Q: What does r²SCAN give for NiRhB (Pnma)?
A: The bulk modulus is 281 GPa.